Calculated properties

Within hybrid DFT (HSE06), an Os_Ti center in rutile titanium dioxide (charge 0, spin 1, about D2h symmetry, nucleus: Ti with 6 O at 1.92 to 1.97 Å, 3.59 Å from the atom with the most spin, mean of 4 alike) (remark: hardly checked against measurements for such a metal) is found to have a principal ⁴⁷Ti hyperfine value (smallest in size) of 0.27 MHz, a principal ⁴⁷Ti hyperfine value (middle in size) of 0.40 MHz, a principal ⁴⁷Ti hyperfine value (largest in size) of 0.55 MHz and a core-polarization part of the isotropic ⁴⁷Ti hyperfine coupling of 0.07 MHz.
The (Y_Hf–Ti_Hf) defect complex in ferroelectric orthorhombic hafnia (charge 0, spin 1/2, about C1 symmetry, nucleus: Ti with 7 O at 1.88 to 2.29 Å, part of the defect, 2.15 Å from the atom with the most spin) was studied in hybrid DFT (HSE06) (remark: transition-metal guests' couplings missed their lab check; a lower, rearranged state exists; much of the isotropic part may be the PAW potential's error; the electron may be partly the host's own; the orbital term is left out, and may be large), where its principal ⁴⁷Ti hyperfine value (smallest in size) equals 2.99 MHz, its principal ⁴⁷Ti hyperfine value (middle in size) equals 3.50 MHz, its principal ⁴⁷Ti hyperfine value (largest in size) equals 3.98 MHz and its core-polarization part of the isotropic ⁴⁷Ti hyperfine coupling equals -2.10 MHz.